formula & symmetry & case & theory & remark & result & experiment \\
\hline
MgZnO2 & P4/mmm & - & PBEsol on HSE06 bands + SOC & doubtful & spherically averaged electron mobility μ$_n$ (300 K) 314.6 cm2/V·s; basal-plane component of the electron mobility tensor at 300 K 313.5 cm2/V·s; μ$_n$ (∥ c, T = 300 K) 316.8 cm2/V·s & - \\
tetragonal GeO$_2$ & - & at 3 GPa & PBEsol on HSE06 bands + SOC & - & spherically averaged electron mobility μ$_n$ (300 K) 394.8 cm2/V·s; basal-plane component of the electron mobility tensor at 300 K 345.3 cm2/V·s; μ$_n$ (∥ c, T = 300 K) 493.8 cm2/V·s & - \\
zinc-blende CdS & F$\bar{4}$3m, #216 & - & PBEsol on HSE06 bands + SOC & - & spherically averaged electron mobility μ$_n$ (300 K) 385.0 cm2/V·s; 300 K electron mobility averaged within the strain plane 385.0 cm2/V·s; electron drift mobility at 300 K, perpendicular to the strain plane 385.0 cm2/V·s; hole mobility μ$_h$ at 300 K (averaged over directions) 29.24 cm2/V·s; μ$_p$ (∥ strained plane, avg., 300 K) 29.24 cm2/V·s; hole mobility μ$_⊥$ at 300 K (perpendicular to the strain plane) 29.24 cm2/V·s & electron mobility 20 cm²/(V s) (sphalerite); CdS (wurtzite, P63mc): hole mobility 50 cm²/(V s) (300 K) \\
MgO & Fm-3m & +3% shear strain between [110] and [001] & PBEsol on HSE06 bands + SOC & - & spherically averaged electron mobility μ$_n$ (300 K) 294.8 cm2/V·s & unstrained MgO (rocksalt, Fm-3m): electron mobility 10 cm²/(V s) (300 K, Hall mobility) \\